Computed values

We ran HISS on copper at an interstitial site (Cu_i) in monoclinic HfO2 in P21/c (spin-polarized, total moment 1 μB at charge state +2 and 0 μB at charge state +1) (remark: one vibration describes it poorly; such barriers missed their lab check, and real ones can be far lower) and found that its height of the crossing point above the initial-state minimum in the configuration coordinate diagram, electron capture at q = +2 is 2.46 eV and its Marcus electron-capture barrier, q = +2 is 0.43 eV.
When silicon-site antimony (Sb_Si) in β-Si3N4 (spin-polarized, total moment 1 μB at charge state -2 and 0 μB at charge state -3) is calculated with r2SCAN meta-GGA (remark: it has rearranged away from the named sites; one vibration describes it poorly; such barriers missed their lab check, and real ones can be far lower), the height of the crossing point above the initial-state minimum in the configuration coordinate diagram, electron capture at q = -2 is 0.23 eV, the Marcus electron-capture barrier, q = -2 is 0.16 eV and the Marcus barrier height for hole trapping at the defect with charge -3 is 2.10 eV.